- HgIn4As4Se in R3m, on the lattice of HgIn4As4S: HISS calculated smallest direct gap 0.796 eV